formula, space group, case, functional, result, experiment
CdFe15TiGe7O32, Cm, -, r²SCAN+U, largest local moment 3.49 Bohr magnetons; volume magnetization μ0M 0.00 T; E(lowest non-FM order) − E(FM) -11 meV per magnetic atom, -
Ni3SnGe, Pmma, -, r²SCAN, G 77 GPa; Young's modulus 198 GPa, -
trigonal CdP2O6N2H6(11-20) surface, P3, -, r²SCAN+D4, γ_surf 0.68 J/m^2, -
1T-nickel ditelluride, P-3m1, -, r²SCAN, G 20 GPa; Young's modulus 53 GPa, -
orthorhombic TlAgUS3, Cmcm, -, r²SCAN+rVV10, V/N 24.4 A^3/atom, -
orthorhombic Ti5Si4, Pnma, -, r²SCAN, density 4.30 g/cm3; decomposition energy (negative if stable) -17 meV atom⁻¹; cohesive energy (E_coh) 5.49 eV/atom; total DOS at the Fermi energy 0.52 per eV per atom, "Ti5Si4 (tetragonal, P41212): density 4.25 g/cm³"
Ca5Ag2Sn4, Pbam, (100) surface, r²SCAN, γ_surf 0.71 J/m^2, -
Cu8Mo3O16(SO4), Pm, -, HSE, net magnetic moment μ 0.12 μB per atom, -